First-principles data

crystal	space group	case	theory	remark	result
dipolar dissociation (DD) channel e⁻ + LaCl2 → Cl⁻ + [LaCl]⁺ + e⁻ (gas phase)	-	-	B2GP-PLYP-D3(BJ)//ωB97X-D3(BJ)	not checked against measurements	0 K thermochemical limit for the reaction 7.44 eV
amorphous InGaZnO4 with 6.9 OH per nm²	-	inhibitor layer of aniline (bound by aniline + OH* → C6H6N* + H2O), 1.16 nm² cell	r2SCAN+rVV10	this method missed its lab check on layers' densities and losses; one patch of a glass that a learned potential made; sensitive to the site; the slab has a lower form	incremental reaction energy per molecule from 0 to 0.9 molecules per nm² -0.31 eV; incremental reaction energy per molecule from 0.9 to 1.7 molecules per nm² -0.12 eV; incremental reaction energy per molecule from 1.7 to 2.6 molecules per nm² -0.08 eV; incremental reaction energy per molecule from 2.6 to 3.4 molecules per nm² 0.03 eV; incremental reaction energy per molecule from 3.4 to 4.3 molecules per nm² 0.30 eV; incremental reaction energy per molecule from 4.3 to 5.2 molecules per nm² 0.75 eV
elementary step Rh(CF3C(O)CC(CF3)O)(ads) → Rh(ads) + CF3C(O)CC(CF3)O(ads) on the Rh(111) surface	-	-	harmonic transition-state theory on rev-vdW-DF2	this method missed its lab check on barriers	log10 kf(200 °C) in s⁻¹ 7.4; log10 kf(300 °C) in s⁻¹ 8.5; log10 kf(400 °C) in s⁻¹ 9.2; log10 of the backward rate constant in site⁻¹ s⁻¹ at 300 °C and unit coverages 11.3
gaseous dmae⁺	-	rearranged, cation of: 2-dimethylaminoethoxyl radical	ωB97M-V//ωB97X-D3(BJ)	-	spin degeneracy of the electronic ground state 1
adsorbate-free β-Si3N4(0001) surface	-	band of the rock of CH3 bonded to N (the 2nd highest in wavenumber of 3 such; 6 modes per cell) at the reacting site after the step Hf(NEtMe)4 → Hf(NEtMe)3* + NEtMe*, 1.5 nm² cell	r2SCAN+rVV10	such values missed their lab check in r2SCAN+rVV10; the product may have lower forms	harmonic vibrational frequency of the band's lowest mode 1132 cm-1; harmonic wavenumber of the highest mode in the band 1181 cm-1
4H-SiC	P6_3mc, no. 186	Ni_i defect, 4H polytype, neutral	PBEsol (partly with r2SCAN force constants) + T-matrix	not checked against measurements; from a small supercell, whose images affect the defect strongly	phonon frequency at the scattering resonance 4.9 THz
the transition state of the gas-phase ligand exchange TaF5 + SiH3N(CH3)2 → Ta(N(CH3)2)F4 + SiH3F	-	singlet path	ωB97X-D3(BJ)	-	bond-forming Si···F distance 1.71 Å; Mayer bond index for the forming Si-F bond 0.73
interstitial O2 in an amorphous In–Ga–Zn oxide with atomic ratio In:Ga:Zn = 2:1:1	-	at a site beside a void where it rests at charge 0 as a triplet O2 molecule, with O bonded to no metal, and O bonded to Zn at 2.49 Å	DD-PBE0	a learned potential made the glass; not checked against measurements, and a related check on crystals missed; one site in one model	effective U parameter (correlation energy) 0.40 eV
amorphous oxide of Ga and Zn in the atomic ratio 1:1	-	O atom (neighbours Ga at 1.90 Å (which has 4 O), Ga at 1.91 Å (3 O), Zn at 2.04 Å (4 O), Zn at 2.30 Å (5 O); 2.41 Å from the defect) at an O vacancy (charge +1; the missing O was bonded to 2 Ga and 1 Zn; nearest metals Ga at 1.6 Å, Zn at 2.6 Å, Ga at 2.7 Å, Ga at 3.1 Å and Zn at 3.2 Å)	r2SCAN meta-GGA	a learned potential made the glass; this form is never the stable one in HSE06	s contribution to the local spin moment in the PAW sphere 0.011 electrons; l = 1 projected spin population in the atom's PAW augmentation sphere 0.050 electrons
reaction TiI4* + SiCl3* → TiI3* + SiCl3I* on Si-terminated C49-TiSi2(021) (axes a < c < b)	-	-	harmonic transition-state theory on rev-vdW-DF2	this method missed its lab check on barriers; the surface itself rearranges; close to its periodic image, so may depend on the cell's size; further bonds break past the saddle	log₁₀(k1/s⁻¹), forward step, per site with θ = 1 for each adsorbed reactant, T = 200 °C 2.8; log₁₀(k1/s⁻¹), forward step, per site with θ = 1 for each adsorbed reactant, T = 300 °C 4.5; log₁₀(k1/s⁻¹), forward step, per site with θ = 1 for each adsorbed reactant, T = 400 °C 5.8
V_N near the Al0.25Ga0.75N/GaN(0001) interface, with the Al0.25Ga0.75N pseudomorphic	-	4.2 Å into the GaN from interface 1, the Ga face, (0001), of GaN against Al0.25Ga0.75N, at a site bonded to 4 Ga	HSE06 hybrid DFT	one site in one model; this method missed its lab check	isotropic 69Ga hyperfine parameter at the most spin-polarized atom in charge state 0 835.9 MHz
gaseous WCl5(SH)	-	name: pentachloro(sulfanyl)tungsten	ωB97X-D3(BJ)	-	Hirshfeld charge of the tungsten atom 0.53 e; lowest net atomic charge on Cl from Hirshfeld population analysis -0.13 e; most positive stockholder (Hirshfeld) charge of any Cl atom -0.08 e; SH group Hirshfeld charge -0.02 e
single gas-phase pair of neutral Rb and Au atoms	-	lowest electronic state found, relative to the separate atoms	scalar-relativistic LDA	not checked against measurements	E_int at R = 0.8 Å 640.9 eV; E_int at R = 0.9 Å 391.5 eV; E_int at R = 1 Å 242.2 eV; E_int at R = 1.1 Å 152.3 eV; E_int at R = 1.2 Å 97.16 eV; E_int at R = 1.3 Å 62.42 eV
gaseous NbF5(CO)	-	name: carbonylpentafluoroniobium	binary-encounter-Bethe (BEB) theory on Hartree-Fock orbitals with an ωB97M-V threshold	not checked against measurements; its ionization threshold is unsure; Hartree-Fock's electronic state may differ from DFT's	peak value of the total electron ionisation cross-section Q_ion 9.99 Å²; electron ionization (EI) cross-section peak energy 122 eV
Zn substituting for one Al atom at a depth of 2.5 Å in Al/Sc-terminated Al3Sc(111)	-	-	r2SCAN+rVV10 on rescaled rev-vdW-DF2 geometries	the same calculation in rev-vdW-DF2 missed its lab check on pure metals	Zn_Al defect formation energy with chemical potentials from solid Zn and solid Al 0.27 eV; ΔE_seg (this site minus the equivalent site at 4.9 Å depth) 0.10 eV
amorphous oxide of In and Ga in the atomic ratio 3:1	-	O atom (bonded to 4 In at 2.11 to 2.60 Å), defect-free, quenched sample 2	r2SCAN meta-GGA	such values missed their lab check; a learned potential made the glass	NQCC C_Q for ¹⁷O 2.58 MHz; quadrupolar asymmetry parameter ηQ 0.44